DFT results

Compound, Space group, Case, Functional, Result
Rh₄Sn₃Pb₅, P4̄3m, "ε_[110] = +1.2%, uniaxial", r²SCAN+rVV10+SOC, E_strained − E_unstrained 0.139 meV atom⁻¹; axial stress under uniaxial loading (tensile positive) 0.346 GPa
GaBP₂, P4̄m2, "ε_[100] = -1.6%, uniaxial", DFT-PBEsol, E_strained − E_unstrained 2.825 meV atom⁻¹; axial stress under uniaxial loading (tensile positive) -3.466 GPa
ordered Ga₀.₅Al₀.₅P, R3̄m, "(0001) biaxial strain, ε = +2%", SOGGA, E_strained − E_unstrained 8.604 meV atom⁻¹; avg. in-plane stress (+ = tension) 3.368 GPa
tialite (Al₂TiO₅), -, "ε_[010] = +2.4%, uniaxial", MACE-MPA-0 (machine-learned potential), E_strained − E_unstrained 5.068 meV atom⁻¹; axial stress under uniaxial loading (tensile positive) 6.421 GPa
Ag₂BiAsO₆, C2, "+2.4% uniaxial deformation along [100], cell otherwise fixed", DFT-r2SCAN, E_strained − E_unstrained 5.189 meV atom⁻¹; axial stress under uniaxial loading (tensile positive) 4.936 GPa
Ba₃PtO₄, I4/mmm, "(001) biaxial strain, ε = -1%", BEEF-vdW, E_strained − E_unstrained 3.518 meV atom⁻¹; avg. in-plane stress (+ = tension) -2.882 GPa
Th₂N₂Se, P3̄m1, "+2% uniaxial deformation along [11̄00], cell otherwise fixed", DFT-r2SCAN, E_strained − E_unstrained 5.134 meV atom⁻¹; axial stress under uniaxial loading (tensile positive) 3.957 GPa
Ga3TeSe2, Cm, "+1% biaxial strain in the (001) plane, other dimensions held", rVV10, E_strained − E_unstrained 1.162 meV atom⁻¹; avg. in-plane stress (+ = tension) 0.650 GPa
Nb₂V₃Al, R3̄m, "(112̄0) biaxial strain, ε = +1.2%", PET-OMAD-S (machine-learned potential), E_strained − E_unstrained 2.714 meV atom⁻¹; avg. in-plane stress (+ = tension) 2.414 GPa
ordered MgS₀.₅Te₀.₅, R3m, "(0001) biaxial strain, ε = +4.5%", LAK, E_strained − E_unstrained 29.32 meV atom⁻¹; avg. in-plane stress (+ = tension) 3.477 GPa
PbCl2, P21/m, +1% biaxial strain in the (100) plane, DFT-PBEsol, E_strained − E_unstrained 0.562 meV atom⁻¹; avg. in-plane stress (+ = tension) 0.305 GPa
MgZn₃Se₃Te, Amm2, "(001) biaxial strain, ε_∥ = +3%, ε_⊥ = 0", DFT-PBEsol, E_strained − E_unstrained 15.71 meV atom⁻¹; avg. in-plane stress (+ = tension) 3.189 GPa